First-principles data

wurtzite ZnO(0001) thin film sandwiched between RhAl(110) electrodes under short-circuit conditions, 8 cation planes thick, CsCl-type RhAl strained to fit the film, abrupt single-domain model, at the interface that the polarization points toward | r2SCAN+rVV10 (remark: not checked against measurements; the electrode is strained by up to 6.0%) | interface distance d from the film's terminal cations to the electrode's first atomic layer: 2.43 Å | electrode rumpling (first atomic layer): 0.25 Å | area-normalized Bader charge of the adjacent half-electrode: -0.78 e/nm² | average atoms-in-molecules (AIM) charge q(O) of the film's outermost oxygen: -1.25 e | signed distance from the film's outermost cation plane to its outermost oxygen atom (outward positive): -0.68 Å
(0001)-oriented wurtzite Al$_{0.67}$Sc$_{0.33}$N between shorted (110)-oriented tungsten electrodes, 8 cation planes thick, ordered alloy with zigzag chains of the rarer cation, bcc W strained to fit the film, abrupt single-domain model, with 1 N added for each outermost cation at its top interface, polarized toward the top interface, at the interface that the polarization points toward | r2SCAN+rVV10 (remark: not checked against measurements) | interface distance d from the film's terminal cations to the electrode's first atomic layer: 3.14 Å | electrode rumpling (first atomic layer): 0.31 Å | area-normalized Bader charge of the adjacent half-electrode: 10.29 e/nm² | average atoms-in-molecules (AIM) charge q(N) of the film's outermost nitrogen: -1.83 e | signed distance from the film's outermost cation plane to its outermost nitrogen atom (outward positive): 2.34 Å
a shorted capacitor of wurtzite Al0.86B0.14N (0001) between Pt(111) electrodes, 8 cation planes thick, ordered alloy with zigzag chains of the rarer cation, fcc Pt strained to fit the film, abrupt single-domain model, at the interface that the polarization points toward | r2SCAN+rVV10 (remark: not checked against measurements; an electrode reconstructed) | interface distance d from the film's terminal cations to the electrode's first atomic layer: 2.43 Å | electrode rumpling (first atomic layer): 0.24 Å | area-normalized Bader charge of the adjacent half-electrode: -6.79 e/nm² | average atoms-in-molecules (AIM) charge q(N) of the film's outermost nitrogen: -2.34 e | signed distance from the film's outermost cation plane to its outermost nitrogen atom (outward positive): -0.48 Å
ferroelectric Pca2_1 Hf$_{0.5}$Zr$_{0.5}$O$_{2}$(111) film sandwiched between Ru(0001) electrodes under short-circuit conditions, 6 cation planes thick, ordered alloy, hcp Ru strained to fit the film, abrupt single-domain model, polarization counted from cubic fluorite, with Mo in place of all the outermost cations and 1 O added for each outermost cation at its top interface, polarized toward the top interface, at the interface that the polarization points toward | r2SCAN+rVV10 (remark: not checked against measurements; the film became distorted at an interface; the film reconstructed here) | interface distance d from the film's terminal cations to the electrode's first atomic layer: 3.21 Å | electrode rumpling (first atomic layer): 0.10 Å | area-normalized Bader charge of the adjacent half-electrode: 4.18 e/nm² | average atoms-in-molecules (AIM) charge q(O) of the film's outermost oxygen: -0.91 e | signed distance from the film's outermost cation plane to its outermost oxygen atom (outward positive): 1.35 Å
shorted MIM structure with TiC(001) plates and a (001)-oriented P4mm PbZr$_{0.5}$Ti$_{0.5}$O$_{3}$ insulator, 16 cation planes thick, ending in (Zr,Ti)O2 below and PbO above, ordered alloy, rock-salt TiC strained to fit the film, abrupt single-domain model, polarized toward the top interface, at the interface that the polarization points away from | r2SCAN+rVV10 (remark: not checked against measurements; the electrode is strained by up to 7.7%) | interface distance d from the film's terminal cations to the electrode's first atomic layer: 2.46 Å | electrode rumpling (first atomic layer): 0.26 Å | area-normalized Bader charge of the adjacent half-electrode: 1.85 e/nm² | average atoms-in-molecules (AIM) charge q(O) of the film's outermost oxygen: -1.27 e | signed distance from the film's outermost cation plane to its outermost oxygen atom (outward positive): 0.37 Å
t-PbZr$_{0.5}$Ti$_{0.5}$O$_{3}$(001) (space group P4mm) between Rh-terminated RhAl(001) electrodes in short circuit, 16 cation planes thick, ending in (Zr,Ti)O2 below and PbO above, ordered alloy, CsCl-type RhAl strained to fit the film, abrupt single-domain model, polarized toward the top interface, at the interface that the polarization points away from | r2SCAN+rVV10 (remark: not checked against measurements; the electrode is strained by up to 5.2%) | interface distance d from the film's terminal cations to the electrode's first atomic layer: 2.40 Å | electrode rumpling (first atomic layer): 0.02 Å | area-normalized Bader charge of the adjacent half-electrode: 2.54 e/nm² | average atoms-in-molecules (AIM) charge q(O) of the film's outermost oxygen: -1.18 e | signed distance from the film's outermost cation plane to its outermost oxygen atom (outward positive): 0.36 Å
shorted capacitor of wurtzite Al0.67Sc0.33N (0001) on Ti-ended TiN(111) and under W(110), 8 cation planes thick, ordered alloy with zigzag chains of the rarer cation, rock-salt TiN and bcc W strained to fit the film, abrupt single-domain model, polarized toward the top interface, at the interface that the polarization points toward | r2SCAN+rVV10 (remark: not checked against measurements; the bottom electrode is strained by up to 5.6%) | interface distance d from the film's terminal cations to the electrode's first atomic layer: 2.60 Å | electrode rumpling (first atomic layer): 0.35 Å | area-normalized Bader charge of the adjacent half-electrode: -3.88 e/nm² | average atoms-in-molecules (AIM) charge q(N) of the film's outermost nitrogen: -2.21 e | signed distance from the film's outermost cation plane to its outermost nitrogen atom (outward positive): -0.34 Å
ferroelectric Pca2_1 Hf$_{0.5}$Zr$_{0.5}$O$_{2}$(001) film sandwiched between Mo(110) electrodes under short-circuit conditions, 8 cation planes thick, ordered alloy, bcc Mo strained to fit the film, abrupt single-domain model, polarization counted from cubic fluorite, with Mo in place of all the outermost cations and 1 O added for each outermost cation at its top interface, polarized toward the top interface, at the interface that the polarization points away from | r2SCAN+rVV10 (remark: not checked against measurements) | interface distance d from the film's terminal cations to the electrode's first atomic layer: 2.81 Å | electrode rumpling (first atomic layer): 0.25 Å | area-normalized Bader charge of the adjacent half-electrode: 3.17 e/nm² | average atoms-in-molecules (AIM) charge q(O) of the film's outermost oxygen: -1.24 e | signed distance from the film's outermost cation plane to its outermost oxygen atom (outward positive): 1.50 Å